the reaction Ir(EtCp)(chd)* → Ir(chd)* + (EtCp)* on Ir(211) precovered with 7.7 NH per nm² (1.82 nm² cell, chd: 1,3-cyclohexadiene) was studied in harmonic transition-state theory on rev-vdW-DF2 (remark: this method missed its lab check on clean surfaces' barriers; may be too fast, as any rise to the separated fragments isn't counted), where its log10 of the unblocked reaction probability per gas-surface encounter at 300 °C (no blocking by the layer) equals 0.0.
Within harmonic transition-state theory on optB88-vdW//rev-vdW-DF2, the reaction ScCp3* → ScCp2* + (Cp)* on Al/Sc-terminated Al3Sc(111) precovered with 2.5 CH3CH(CH2)CH3 per nm² (A = 2.03 nm²) (remark: the same calculation in rev-vdW-DF2 missed its lab check on clean surfaces' barriers; the barrier may be too high, as the path starts above the reactants' lowest state; any barrier to entering the layer is left out; only an estimate, as no saddle converged; may be too fast, as any rise to the separated fragments isn't counted) is found to have a log10 of the unblocked reaction probability per gas-surface encounter at 300 °C (no blocking by the layer) of 0.0.
Within harmonic transition-state theory on r²SCAN+rVV10//rev-vdW-DF2, the reaction Si2H6* → 2 SiH3* on Ru/Si-terminated CsCl-type RuSi(110) precovered with 7.2 Cl per nm² (0.97 nm² cell) (remark: the same calculation in rev-vdW-DF2 missed its lab check on clean surfaces' barriers; the surface itself rearranges; the layer rearranges into a higher form than its reference, and a lower one may exist; any barrier to entering the layer is left out) is found to have a log10 of the unblocked reaction probability per gas-surface encounter at 300 °C (no blocking by the layer) of 0.0.
Within harmonic transition-state theory on optB88-vdW//rev-vdW-DF2, the reaction HCOOH* → HCO* + OH* on Ru(0001) precovered with 1.9 (MeCp) per nm² (1.59 nm² cell) (remark: the same calculation in rev-vdW-DF2 missed its lab check on clean surfaces' barriers; any barrier to entering the layer is left out) is found to have a log10 of the unblocked reaction probability per gas-surface encounter at 300 °C (no blocking by the layer) of -0.1.
Within harmonic transition-state theory on RPBE//rev-vdW-DF2, CH3CH2OH* → CH3CH2O* + H* on Mo(110) precovered with 2.9 (CH3)3CN/nm² (A = 1.75 nm²) (remark: any barrier to entering the layer is left out) is found to have a log10 of the unblocked reaction probability per gas-surface encounter at 300 °C (no blocking by the layer) of -13.8.
the reaction Co(Me-amd)2* → Co(CH3NC(CH2)NCH3)(Me-amd)* + H* on Si-terminated CoSi2(111) precovered with 8.1 Cl per nm² (1.49 nm² cell, Me-amd: N,N'-dimethylacetamidinate) was studied in harmonic transition-state theory on rev-vdW-DF2 (remark: this method missed its lab check on clean surfaces' barriers; the surface itself rearranges; may be too fast, as any rise to the separated fragments isn't counted), where its log10 of the unblocked reaction probability per gas-surface encounter at 300 °C (no blocking by the layer) equals -14.8.
Within harmonic transition-state theory on optB88-vdW//rev-vdW-DF2, the elementary step SiH3Cl* → SiH2Cl* + H* on the Si termination of TaSi2(10-12) at 9.2 nm⁻² Cl precoverage (A = 1.53 nm²) (remark: the same calculation in rev-vdW-DF2 missed its lab check on clean surfaces' barriers; the layer has a lower arrangement that the search missed; the barrier may be too high, as the path starts above the reactants' lowest state; the surface itself rearranges; counts from the reactant's rearranged layer; the top may be too high, as its layer is in a higher form than the reactant's; may include a further rebuilding of the surface; the layer is metastable) is found to have a log10 of the unblocked reaction probability per gas-surface encounter at 300 °C (no blocking by the layer) of -15.9.
the reaction Rh(CH2CHCHCH2)(Cp)* → Rh(CH2CHCHCH2)* + (Cp)* on Rh(111) precovered with 7.6 CO per nm² (A = 1.57 nm²) was studied in harmonic transition-state theory on RPBE//rev-vdW-DF2 (remark: may be too fast, as any rise to the separated fragments isn't counted), where its log10 of the unblocked reaction probability per gas-surface encounter at 300 °C (no blocking by the layer) equals -16.8.
Within harmonic transition-state theory on optB88-vdW//rev-vdW-DF2, the reaction SiI3OCH3* → SiI2OCH3* + I* on Si-terminated NbSi2(10-12) precovered with 11.7 O per nm² (1.53 nm² cell) (remark: the same calculation in rev-vdW-DF2 missed its lab check on clean surfaces' barriers; the layer has a lower arrangement that the search missed; the surface itself rearranges; the layer rearranges into a higher form than its reference, and a lower one may exist; may include a further rebuilding of the surface; any barrier to entering the layer is left out) is found to have a log10 of the unblocked reaction probability per gas-surface encounter at 300 °C (no blocking by the layer) of -1.8.
Within harmonic transition-state theory on RPBE//rev-vdW-DF2, the reaction Si2Cl6* → SiCl2SiCl3* + Cl* on Si-terminated IrSi(011) (axes b < a < c) precovered with 5.1 F per nm² (A = 1.57 nm²) (remark: the saddle has no imaginary mode on a rigid slab; may be too fast, as any rise to the separated fragments isn't counted) is found to have a log10 of the unblocked reaction probability per gas-surface encounter at 300 °C (no blocking by the layer) of -33.0.
Within harmonic transition-state theory on rev-vdW-DF2, Si2H6* → 2 SiH3* on Si-terminated C54 TiSi2(111) with 10.3 CH3/nm² preadsorbed (A = 1.36 nm²) (remark: this method missed its lab check on clean surfaces' barriers; the layer has a lower arrangement that the search missed; the barrier may be too high, as the path starts above the reactants' lowest state; the surface itself rearranges; the program warned about an electronic state; counts from the reactant's rearranged layer; the top may be too high, as its layer is in a higher form than the reactant's; may include a further rebuilding of the surface; the barrier may be too low, as DFT didn't follow the whole path) is found to have a log10 of the unblocked reaction probability per gas-surface encounter at 300 °C (no blocking by the layer) of -26.9.
bond scission in Si3H8* giving SiH3SiH2SiH2* + H* on Si-terminated tetragonal WSi2(112) after adsorption of an additional 14.5 Si atoms nm⁻² (A = 1.24 nm²) was studied in harmonic transition-state theory on rev-vdW-DF2 (remark: this method missed its lab check on clean surfaces' barriers; the barrier may be far too high, as the path may not begin at the reactant's lowest pose; the search may have missed a lower arrangement of the layer), where its log10 of the reaction probability per gas-surface collision at 300 °C equals -3.3.